Hf₂SnGeO₈ in Cmm2 by DFT (PBEsol) => electron effective mass 0.42 m0
ScCdInO₄ in Imma, uniaxially strained by -1.5% along [100] by r2SCAN meta-GGA => electron effective mass 0.29 m0
Y₂In₅N₇ in R3̄m by DFT (PBEsol) => electron effective mass 0.12 m0
SnMgO2 in P4mm by r²SCAN+rVV10 => electron effective mass 0.49 m0